Calculated properties

r2SCAN + T-matrix and Boltzmann transport predicts that Sc on the C site (Sc_C) in β-silicon carbide (q = +3, Sc relaxed off-site to a vacancy–interstitial-like geometry, no electron–phonon scattering, defect density 1e20 cm⁻³) (remark: this method missed its lab check on dopants that give free carriers; the defect's scattering is probably a little low; rough, as an atom is too loosely held to be harmonic) has a mean defect-induced phonon scattering rate at 2 THz of 5.3 ns⁻¹, a mean defect-induced phonon scattering rate at 3 THz of 5.4 ns⁻¹, a mean defect-induced phonon scattering rate at 4 THz of 98 ns⁻¹, a mean defect-induced phonon scattering rate at 6 THz of 140 ns⁻¹, a mean defect-induced phonon scattering rate at 8 THz of 220 ns⁻¹ and a mean defect-induced phonon scattering rate at 12 THz of 160 ns⁻¹.

HSE06 (partly with r2SCAN force constants) + T-matrix and Boltzmann transport gives B on Zn's site in ZnInGaO4 in R3m (ordered model, charge +1, no free-carrier scattering, 1e20 defects/cm³) (remark: the same calculation in r2SCAN missed its lab check on dopants that give free carriers; the defect's scattering is probably a little low; the real, disordered material conducts heat much less well) a mean defect-induced phonon scattering rate at 0.5 THz of 0.053 ns⁻¹, a mean defect-induced phonon scattering rate at 1 THz of 1.1 ns⁻¹, a mean defect-induced phonon scattering rate at 1.5 THz of 9.6 ns⁻¹, a mean defect-induced phonon scattering rate at 2 THz of 110 ns⁻¹, a mean defect-induced phonon scattering rate at 3 THz of 76 ns⁻¹ and a mean defect-induced phonon scattering rate at 4 THz of 99 ns⁻¹.

r2SCAN + T-matrix and Boltzmann transport gives interstitial Si in zinc-blende GaAs in F-43m (charge +2, no free-carrier scattering, 1e20 defects/cm³) (remark: this method missed its lab check on dopants that give free carriers; the defect's scattering is probably a little low) a mean defect-induced phonon scattering rate at 0.5 THz of 0.010 ns⁻¹, a mean defect-induced phonon scattering rate at 1 THz of 0.22 ns⁻¹, a mean defect-induced phonon scattering rate at 1.5 THz of 2.7 ns⁻¹, a mean defect-induced phonon scattering rate at 2 THz of 33 ns⁻¹, a mean defect-induced phonon scattering rate at 3 THz of 67 ns⁻¹ and a mean defect-induced phonon scattering rate at 4 THz of 230 ns⁻¹.

PBEsol (partly with r2SCAN force constants) + T-matrix and Boltzmann transport gives F on O's site in β-Ga2O3 in C2/m (threefold (two octahedral Ga neighbors) O site, charge +1, no free-carrier scattering, 1e20 defects/cm³) (remark: the same calculation in r2SCAN missed its lab check on dopants that give free carriers; the defect's scattering is probably a little low; the longest shear waves are probably too slow) a mean defect-induced phonon scattering rate at 1 THz of 0.10 ns⁻¹.

r2SCAN + T-matrix and Boltzmann transport gives Sc on the Zn site (Sc_Zn) in wurtzite zinc oxide (charge state +1, free-carrier scattering neglected, defect concentration 1 × 10²⁰ cm⁻³) (remark: this method missed its lab check on dopants that give free carriers; the defect's scattering is probably a little low; the longest shear waves are probably too slow) a mean defect-induced phonon scattering rate at 0.5 THz of 0.064 ns⁻¹ and a mean defect-induced phonon scattering rate at 1 THz of 0.59 ns⁻¹.

r2SCAN + T-matrix and Boltzmann transport predicts that a substitutional F dopant (F_C) in cubic diamond (carbon) (defect charge +2, spin moment 1 μB, 1×10²⁰ defects per cm³, phonon-electron scattering not included) (remark: this method missed its lab check on dopants that give free carriers; leaves out scattering by the defect's spin or reorientation) has a mean defect-induced phonon scattering rate at 4 THz of 0.68 ns⁻¹, a mean defect-induced phonon scattering rate at 6 THz of 4.9 ns⁻¹, a mean defect-induced phonon scattering rate at 8 THz of 79 ns⁻¹, a mean defect-induced phonon scattering rate at 12 THz of 67 ns⁻¹, a mean defect-induced phonon scattering rate at 16 THz of 130 ns⁻¹ and a mean defect-induced phonon scattering rate at 24 THz of 120 ns⁻¹.

r2SCAN + T-matrix and Boltzmann transport gives Ge on the Al site (Ge_Al) in alpha-alumina (charge state -1, free-carrier scattering neglected, defect concentration 1 × 10²⁰ cm⁻³) (remark: this method missed its lab check on dopants that give free carriers; the defect's scattering is probably a little low) a mean defect-induced phonon scattering rate at 2 THz of 0.99 ns⁻¹, a mean defect-induced phonon scattering rate at 3 THz of 9.1 ns⁻¹, a mean defect-induced phonon scattering rate at 4 THz of 180 ns⁻¹, a mean defect-induced phonon scattering rate at 6 THz of 130 ns⁻¹, a mean defect-induced phonon scattering rate at 8 THz of 150 ns⁻¹ and a mean defect-induced phonon scattering rate at 12 THz of 190 ns⁻¹.

PBEsol (partly with r2SCAN force constants) + T-matrix and Boltzmann transport gives Rh on the Mg site (Rh_Mg) in MgO (magnesium oxide) in Fm-3m, no. 225 (charge state +1, free-carrier scattering neglected, defect concentration 1 × 10²⁰ cm⁻³) (remark: the same calculation in r2SCAN missed its lab check on dopants that give free carriers; the defect's scattering is probably a little low) a mean defect-induced phonon scattering rate at 2 THz of 1.1 ns⁻¹, a mean defect-induced phonon scattering rate at 3 THz of 6.5 ns⁻¹, a mean defect-induced phonon scattering rate at 4 THz of 27 ns⁻¹, a mean defect-induced phonon scattering rate at 6 THz of 140 ns⁻¹, a mean defect-induced phonon scattering rate at 8 THz of 56 ns⁻¹ and a mean defect-induced phonon scattering rate at 12 THz of 99 ns⁻¹.

PBEsol (partly with r2SCAN force constants) + T-matrix and Boltzmann transport gives interstitial H (Hᵢ) in wurtzite aluminum nitride in P6₃mc, no. 186 (charge state -1, free-carrier scattering neglected, defect concentration 1 × 10²⁰ cm⁻³) (remark: the same calculation in r2SCAN missed its lab check on dopants that give free carriers; the defect's scattering is probably a little low) a mean defect-induced phonon scattering rate at 2 THz of 0.21 ns⁻¹, a mean defect-induced phonon scattering rate at 3 THz of 0.96 ns⁻¹, a mean defect-induced phonon scattering rate at 4 THz of 2.7 ns⁻¹, a mean defect-induced phonon scattering rate at 6 THz of 13 ns⁻¹, a mean defect-induced phonon scattering rate at 8 THz of 48 ns⁻¹ and a mean defect-induced phonon scattering rate at 12 THz of 37 ns⁻¹.

PBEsol (partly with r2SCAN force constants) + T-matrix and Boltzmann transport gives C on the B site (C_B) in BN (boron nitride) in F-43m, no. 216 (1×10²⁰ cm⁻³ defects in the -1 charge state, C displaced from the lattice site on relaxation, without phonon–carrier scattering) (remark: the same calculation in r2SCAN missed its lab check on dopants that give free carriers; the defect's scattering is probably a little low) a mean defect-induced phonon scattering rate at 3 THz of 0.16 ns⁻¹, a mean defect-induced phonon scattering rate at 4 THz of 0.57 ns⁻¹, a mean defect-induced phonon scattering rate at 6 THz of 4.2 ns⁻¹, a mean defect-induced phonon scattering rate at 8 THz of 33 ns⁻¹, a mean defect-induced phonon scattering rate at 12 THz of 69 ns⁻¹ and a mean defect-induced phonon scattering rate at 16 THz of 98 ns⁻¹.

r2SCAN + T-matrix and Boltzmann transport predicts that Cl on the P site (Cl_P) in zinc blende aluminum phosphide in F-43m, no. 216 (charge state +2, free-carrier scattering neglected, defect concentration 1 × 10²⁰ cm⁻³) (remark: this method missed its lab check on dopants that give free carriers; the defect's scattering is probably a little low) has a mean defect-induced phonon scattering rate at 1 THz of 0.44 ns⁻¹, a mean defect-induced phonon scattering rate at 1.5 THz of 3.2 ns⁻¹, a mean defect-induced phonon scattering rate at 2 THz of 24 ns⁻¹, a mean defect-induced phonon scattering rate at 3 THz of 55 ns⁻¹, a mean defect-induced phonon scattering rate at 4 THz of 29 ns⁻¹ and a mean defect-induced phonon scattering rate at 6 THz of 45 ns⁻¹.

HSE06 (partly with r2SCAN force constants) + T-matrix and Boltzmann transport predicts that Si on In's site in bixbyite In2O3 in Ia-3 (S6-symmetric In site, charge +1, no free-carrier scattering, 1e20 defects/cm³) (remark: the same calculation in r2SCAN missed its lab check on dopants that give free carriers; the defect's scattering is probably a little low) has a mean defect-induced phonon scattering rate at 0.5 THz of 0.014 ns⁻¹, a mean defect-induced phonon scattering rate at 1 THz of 0.24 ns⁻¹, a mean defect-induced phonon scattering rate at 1.5 THz of 1.3 ns⁻¹, a mean defect-induced phonon scattering rate at 2 THz of 4.4 ns⁻¹, a mean defect-induced phonon scattering rate at 3 THz of 33 ns⁻¹ and a mean defect-induced phonon scattering rate at 4 THz of 59 ns⁻¹.